Computed values

compound & symmetry & case & functional & remark & result \\
\hline
intermetallic TiV$_{3}$Rh$_{2}$Pt$_{2}$ & Fmmm, #69 & - & DFT-HSE06 & - & calculated band-gap energy 0.00 eV \\
intermetallic PtRh$_{2}$ & Cmcm, #63 & - & PET-OMAD-S (machine-learned potential) & - & mean atomic volume 14.0 Å³ per atom \\
ordered Rb$_{1.5}$K$_{0.5}$O & P$\bar{4}$m2, #115 & - & PET-OMat-S (machine-learned potential) & - & mean atomic volume 26.1 Å³ per atom \\
B$_{3}$AlP$_{3}$As & Amm2, #38 & at 1.5 GPa & DFT (LDA) & - & mean atomic volume 13.7 Å³ per atom \\
potassium tin hydride (K$_{2}$SnH$_{6}$) & P$\bar{3}$m1, #164 & - & DFT-r2SCAN & - & unit cell dimension a 5.692 Å; c 4.592 Å; crystal density 2.615 g/cm^3; ⟨d$_{NN}$⟩ 2.089 Å \\
palladium tin telluride (PdSnTe$_{4}$) & C2/m, #12 & on the lattice of PdSnSe4 & r2SCAN+D3(BJ) & - & near-Fermi-level density of states (DOS, window half-width ≈ 0.2 eV) 0.449 states/eV per atom \\
ErLuV2O8 & I-4, tetragonal & - & DFT-HSE06 & - & electron effective mass m* 2.18 m_0 \\
intermetallic Cu$_{2}$AuAg$_{6}$Sn$_{3}$ & C2/m, #12 & - & DFT-r2SCAN & - & transverse elastic wave velocity in the polycrystal 1.503 km s⁻¹; Debye temperature derived from elastic moduli 193.6 K \\
intermetallic NbNi$_{2}$Zn & P4/mmm, #123 & - & DFT-HSE06 & doubtful: it includes the strain energy of another functional's geometry & enthalpy of formation -0.19 eV per atom \\
Al$_{3}$Ga$_{2}$P$_{3}$Se$_{3}$ & Pmm2, #25 & - & DFT (LDA) & doubtful & electron effective mass m* 0.39 m_0 \\
magnesium potassium gallium sulfide (Mg$_{2}$KGaS$_{4}$) & I$\bar{4}$2m, #121 & - & DFT-PBEsol & - & electron effective mass m* 0.25 m_0 \\
zirconium tantalum carbide (Zr$_{3}$TaC$_{4}$) & Cmmm, #65 & - & optB88-vdW & - & calculated band-gap energy 0.00 eV \\